Calculated properties

## HfSnO4 (space group P2_1/c), (010) slab, 9.6 Å thick layer
HSE06@PBE results
electron affinity: 5.01 eV

## BaCO3 (space group C2/m)
DFT-PBEsol results
lattice constant a: 7.359 Å
lattice constant b: 5.259 Å
lattice constant c: 8.739 Å
β of the conventional cell: 113.8 °

## silica (space group P1), neutral vacancy on the O sublattice (site 6 of 8), supercell of 24 atoms, under silicon-rich conditions
AM05 results
remark: doubtful: it includes the strain energy of another functional's geometry
defect formation energy: 1.03 eV

## alpha-Sr2VO4 (space group I4/mmm), (001) surface, 6.3 Å film
r2SCAN+rVV10 results
work function: 1.96 eV

## Zn2SeTe (space group P3m1), (11-20) surface, 8.2 Å film
PET-OMAD-S (machine-learned potential) results
surface energy: 0.26 J/m²

## Ni3S2 (space group R32), (10-11) surface, 12.2 Å film
r2SCAN+rVV10 results
work function: 4.73 eV

## Ge2ScSbTe5 (space group Cm), (010) slab, 8.9 Å thick layer
DFT-PBEsol results
calculated smallest direct gap: 0.424 eV

## FePtNi2 (space group Cmmm)
DFT-PBE results
density of states within about 0.4 eV of the Fermi level: 1.009 states/eV per atom
spin polarisation near the Fermi level: -53.29 %
largest spin moment on one atom: 2.889 μB

## MnZn (space group Pm-3m), (110) surface, 10.4 Å film
DFT-PBEsol results
mean distance to the nearest neighbour: 2.541 Å
distance between the film's outermost nuclei: 8.559 Å
shortest distance between two atoms: 2.528 Å

## Ce2S2Te (space group P-3m1), neutral Te vacancy, 30-atom cell
DFT-PBE results
net spin moment of the cell: 14 μB
largest spin moment on one atom: 1.062 μB

## SrCa2F6 (space group Immm)
PET-MAD-S 1.6+D3(BJ) (machine-learned potential) results
volume: 14.2 Å³ per atom

## SiP, neutral Si-on-P antisite (site 3 of 3) in a sheet, 36-atom cell
DFT (r2SCAN) results
remark: doubtful
electron affinity: 4.92 eV

## WMoSi4 (space group Imma)
DFT (r2SCAN) results
density of states within about 0.4 eV of the Fermi level: 0.093 states/eV per atom

## Pb4SnSe4Te (space group Cm), neutral Te-on-Se antisite (site 3 of 4), 30-atom cell, from the pure elements
PET-MAD-S 1.6 (machine-learned potential) results
defect formation energy: 0.42 eV

## alpha-cristobalite germanium dioxide, (001) slab, 12.6 Å thick layer
HSE06@PBE results
ionization potential: 9.39 eV

## La2Co2O3Se2 (space group I4/mmm)
DFT-PBEsol results
remark: not the ground state
net moment: 0.63 μB per atom

## AlIn (space group P4/mmm)
TPSS results
volume: 21.3 Å³ per atom

## HfZrS3Te (space group P3m1)
PBE+D3(BJ) results
bulk modulus: 35 GPa

## calcite-type ScBO3 (space group R-3c), N substituting for O, 16.7% N
LAK results
calculated widest gap near the Fermi level: 1.849 eV
calculated gap between filled and empty levels: 1.696 eV

## SnGeSi2O8 (space group Pm), Bi replacing Sn, 1 in every 4 substituted
DFT-PBEsol results
remark: doubtful: the moment doesn't fit the electron count, so bands are partly filled on this k-mesh
net spin moment of the cell: 0.888 μB
largest spin moment on one atom: 0.188 μB

## TiFeSb4 (space group I422), (100) slab, 13.3 Å thick layer
DFT-PBE results
net moment: 0.36 μB per atom

## CuAu-ordered Ga2SbAs
CHGNet 0.3.0 (machine-learned potential) results
shear modulus (Hill average): 8.50 GPa
Young's modulus (Hill average): 23.77 GPa
energy of mixing from GaAs and GaSb in the F-43m structure: -2.065 meV/atom
Poisson's ratio (Hill average): 0.399
longitudinal speed of sound in a polycrystal: 3.106 km/s
transverse speed of sound in a polycrystal: 1.276 km/s

## WMoSe4 (space group P-6m2), neutral vacancy on the Mo sublattice, -1.2% biaxial (0001) strain, 24-atom supercell, elemental reference states
r2SCAN+rVV10 results
remark: doubtful: it includes the strain energy of another functional's geometry
defect formation energy: 5.47 eV

## TaTi3Si4 (space group Pmmm), neutral vacancy on the Si sublattice (site 2 of 2), simulation box of 32 atoms
DFT-PBEsol results
density of states within about 0.4 eV of the Fermi level: 0.650 states/eV per atom